DFT results

compound  symmetry  case  theory  remark  energy relative to the parallel start [meV per Cr atom]
BaCrF6  Fm-3m  120° spin-spiral state  DFT-r2SCAN  doubtful: the smearing may have much effect on the result  4.525